First-principles data

r2SCAN predicts that an In atom (bonded to 6 O at 2.08 to 2.29 Å) in amorphous InZnO_x (In/Zn = 5/1) (non-defective cell, melt-quench realization 6) (remark: such values missed their lab check, which had only other elements; a learned potential made the glass) has a ¹¹⁵In quadrupolar coupling constant C_Q of -231 MHz and an EFG asymmetry parameter η of 0.48. rev-vdW-DF2 predicts that Rh(CH$_{3}$C(O)CHC(CH$_{2}$)O)(acac)2* → Rh(acac)2* + CH$_{3}$C(O)CHC(CH$_{2}$)O* at the rhodium (100) surface (acac: acetylacetonate) (remark: close to its periodic image, so may depend on the cell's size; the barrier may be too low, as DFT didn't follow the whole path) has a Rh-O bond length in the transition state (breaking bond) of 2.85 Å, a magnitude of the imaginary vibrational wavenumber at the saddle point, slab kept rigid of 52 cm^-1, a q$_{ads}$(TS), net Bader charge of -1.67 e and an E$_{ZPE}$(TS) − E$_{ZPE}$(IS) of -0.07 eV. transition-state theory on ωB97M-V//r²SCAN+rVV10 gives the reaction O-SnI3* + H2O → O-SnI2(OH)* + HI (co-reactant's ligand exchange; following O-H* + SnI4 → O-SnI3* + HI; the grafted Sn is bonded to one O and one OH of the surface) on hydroxylated bixbyite In$_{2}$O$_{3}$(111) (3.4 bridging OH nm⁻²) (surface cell area 1.78 nm²) (remark: r2SCAN+rVV10 missed its lab check on barriers; a higher saddle may lie on the way; a lower path may exist; the barrier may be largely the molecule's release from another site; the products lie above the transition state) a log10(k/s⁻¹) from the adsorbed state at 400 °C of 2.8. r2SCAN gives Be on Ga's site next to a vacancy of As in zinc-blende GaAs in F-43m (charge 0) (remark: the vacancy's electrons may be shared out unevenly) a mean Bader charge on 3 As atoms at 2.8 Å from the defect centre of -1.02 e, a mean Bader charge on 2 Ga atoms at 2.9 Å from the defect centre of 0.44 e, a q$_{Bader}$(Ga) for one atom 3.6 Å from the defect center of 0.59 e, a mean Bader charge on 2 As atoms at 4.0 Å from the defect centre of -0.64 e, a mean Bader charge on 2 Ga atoms at 4.0 Å from the defect centre of 0.66 e and a mean Bader charge on 2 As atoms at 4.2 Å from the defect centre of -0.66 e.